DFT results

amorphous Ga-Zn oxide (Ga:Zn = 1:1), O atom (neighbours Ga at 1.80 Å (which has 4 O), Ga at 1.87 Å (5 O), Ga at 1.88 Å (5 O)), defect-free, quenched sample 2, 1 eV broadening, energy scale calibrated to ZnO's measured peak
functional: r2SCAN with a full core hole
remark: not checked against measurements; a learned potential made the glass
peak cross-section of the O K-edge absorption (1st of 3 peaks): 1.07 Mb
peak cross-section of the O K-edge absorption (2nd of 3 peaks): 1.01 Mb
peak cross-section of the O K-edge absorption (3rd of 3 peaks): 0.76 Mb

amorphous mixed oxide of indium, gallium and zinc in the atomic proportions 2:1:1, metal with the most spin at an O vacancy holding one H (charge 0; with one electron trapped on metals)
functional: LAK on r2SCAN geometries
remark: not checked against measurements; a learned potential made the glass; the isotropic part lacks core polarization; such forms are almost never the stable ones; most sites may ionize in a larger cell
isotropic ¹¹⁵In hyperfine coupling (mean over 7 sites where that is In): 3606 MHz
isotropic ¹¹⁵In hyperfine coupling (lowest of 7 sites where that is In): 1677 MHz
isotropic ¹¹⁵In hyperfine coupling (highest of 7 sites where that is In): 7671 MHz
scatter (1σ) of the isotropic ¹¹⁵In hyperfine coupling (over 7 sites where that is In): 2266 MHz

OH-terminated α-cristobalite SiO2(101) with 4.9 OH nm⁻² as single silanols, reaction O-GeH3* + NH3 → O-GeH2(NH2)* + H2 (co-reactant's ligand exchange; following O-H* + Ge2H6 → O-GeH3* + GeH4; the grafted Ge is bonded to one O of the surface; GeH3 = germyl), A_cell = 1.63 nm²
functional: HSE06-D3(BJ)//r2SCAN+rVV10
calculated gap of the thin slab with its surface states (before the step): 7.42 eV
highest occupied level of the slab (before the step, relative to vacuum): -8.71 eV
lowest unoccupied level of the slab (before the step, relative to vacuum): -1.28 eV
calculated gap of the thin slab with its surface states (at the transition state): 6.34 eV
calculated gap of the thin slab with its surface states (after the step, with any gaseous product gone): 7.09 eV
highest occupied level of the slab (after the step, with any gaseous product gone, relative to vacuum): -8.02 eV

chd* → cyclo[CH2CHCHCHCHCH]* + H* on Mo(110) with 1.7 C6H6 nm⁻² preadsorbed, 1.75 nm² cell, chd: 1,3-cyclohexadiene
functional: harmonic transition-state theory on rev-vdW-DF2
remark: this method missed its lab check on clean surfaces' barriers; any barrier to entering the layer is left out; may be too fast, as any rise to the separated fragments isn't counted
log10 of the reaction probability per collision from the gas (300 °C, if the layer doesn't block it): 0.0